1. Co3Sc2Ge (P6_3/mmc): DFT (PBEsol) density of states within about 0.4 eV of the Fermi level 1.090 states/eV per atom
2. Pt3Nb2S8Se2 (P-3m1), V_Se[0], 45 atoms per supercell: rVV10 (remark: doubtful: the cells may differ in a second way, such as a distortion that only some of them made, so their differences needn't come from the stated change) density of states within about 0.4 eV of the Fermi level 0.352 states/eV per atom